Computed values

Task: estimate the MGGAC result for Sr2GeO2Te2 (space group C2/m).
Answer: directionally averaged hole effective mass (harmonic mean) 0.430 mₑ

Q: What does DFT-PBEsol give for CoLi9Mg2O3 (space group P-3m1)?
A: The heat of formation is -0.70 eV atom⁻¹.

Q: What does PET-OMat-S (machine-learned potential) give for NpPt (space group Cmcm) (remark: without LO-TO splitting)?
A: The highest phonon wavenumber at q = 0 (without LO–TO splitting) is 119 cm⁻¹.

Q: What does PET-OMAD-S (machine-learned potential) give for Al2B6Zn (space group P6/mmm)?
A: The elastic constant C11 is 524.4 GPa, the elastic constant C12 is 77.95 GPa, the elastic constant C13 is 0.51 GPa, the elastic constant C33 is 351.4 GPa and the elastic constant C44 is -0.23 GPa.

Q: What does Stillinger-Weber (force field) give for Cd4HgSe6Zn (space group P1)?
A: The cell volume per atom is 26.9 Å^3/atom.

Q: What does PET-OMat-S (machine-learned potential) give for N5Ta2W3 (space group Amm2)?
A: The G_VRH is 164.0 GPa, the Young's modulus E in the Hill approximation is 425.6 GPa, the Hill-averaged Poisson ratio is 0.297, the polycrystalline longitudinal sound velocity is 6.079 km s⁻¹, the v_t (polycrystal) is 3.265 km s⁻¹ and the Θ_D (elastic) is 493.9 K.

Q: What does mBJ give for Cl6KNa2Y (space group R3)?
A: The calculated smallest direct gap is 6.490 eV.

Q: What does HSEsol give for Ag4Ca2In3Mg (space group P-4m2)?
A: The wavenumber of the lowest-lying optical phonon at the Brillouin zone centre (negative if imaginary) is 41.96 cm⁻¹.

Q: What does r²SCAN+SOC give for LuRbTe2 (space group P6_3/mmc)?
A: The calculated VBM–CBM gap is 1.46 eV.

Task: estimate the SevenNet-l3i5 (machine-learned potential) result for B4TaV3 (space group P-1).
Answer: cell volume per atom 9.7 Å^3/atom

Task: estimate the DFT (r2SCAN) result for AuC2Cs (space group P4_2/mmc).
Answer: cell volume per atom 29.8 Å^3/atom

Q: What does HISS give for Sn2O (space group P42/mnm)?
A: The cell volume per atom is 21.4 Å^3/atom.